Pb3Sn2S2Se3 (space group R3m, #160) by PET-MAD-S 1.6 (machine-learned potential) (remark: without LO-TO splitting) → highest-frequency Γ mode without LO–TO splitting 240 cm^-1
BaPtGa2 (space group R-3m, #166) by SevenNet-l3i5 (machine-learned potential) (remark: without LO-TO splitting) → highest-frequency Γ mode without LO–TO splitting 137 cm^-1
Zr2Ti2C3 (space group C2/m, #12) by PET-OMat-S (machine-learned potential) (remark: without LO-TO splitting) → highest-frequency Γ mode without LO–TO splitting 619 cm^-1
Ti3MoRu2 (space group P4/mmm, #123) by DFT-PBEsol (remark: without LO-TO splitting) → highest-frequency Γ mode without LO–TO splitting 348 cm^-1
InSnBr3 (space group R-3) by MACE-MPA-0 (machine-learned potential) (remark: without LO-TO splitting) → highest-frequency Γ mode without LO–TO splitting 152 cm^-1
VGaO2 (space group R-3m) by PET-MAD-S 1.6 (machine-learned potential) (remark: without LO-TO splitting) → highest-frequency Γ mode without LO–TO splitting 670 cm^-1
ZrTiN (space group Pmn21, #31) by DFT-PBEsol (remark: without LO-TO splitting) → highest-frequency Γ mode without LO–TO splitting 587 cm^-1
chalcopyrite InGaSb2 by DFT-PBEsol (remark: without LO-TO splitting) → highest-frequency Γ mode without LO–TO splitting 211 cm^-1
BeZnS2 (space group Pmc21, #26) by DFT-PBEsol (remark: without LO-TO splitting) → highest-frequency Γ mode without LO–TO splitting 582 cm^-1
MgPb2S2Se (space group P-3m1, #164) by SevenNet-l3i5 (machine-learned potential) (remark: without LO-TO splitting) → highest-frequency Γ mode without LO–TO splitting 237 cm^-1
Sc4InSnC2 (space group P-6m2, #187) by DFT-PBEsol (remark: without LO-TO splitting) → highest-frequency Γ mode without LO–TO splitting 545 cm^-1
HfZr4CN4 (space group Imm2, #44) by PET-OMAD-S (machine-learned potential) (remark: without LO-TO splitting) → highest-frequency Γ mode without LO–TO splitting 595 cm^-1